With DD-r2SCAN, we obtain for a Fe-on-Hf substitution (Fe_Hf) in baddeleyite-type hafnium dioxide (spin state with total moment 5 μB for defect charge -1 and 4 μB for defect charge -2) (remark: such values missed their lab check) a PL FWHM (0 K, electron capture, initial charge -1) of 0.56 eV.
With r2SCAN+rVV10, we obtain for the reaction Ga(CH3)3(g) → Ga(CH3)2* + CH3* (dissociative adsorption; Ga(CH3)2 goes to the Ge atom and CH3 to the Si atom) at neighbouring atoms of two dimers in one row (bare Si and bare Ge) on H/Si(001)-(2×1), H-covered everywhere but the reaction site (A = 2.36 nm² per surface cell) (remark: this method missed its lab check on barriers; no saddle was found; the barrier from the intact adsorbed state is unknown) an activation energy relative to the initial point of the path of 0.00 eV.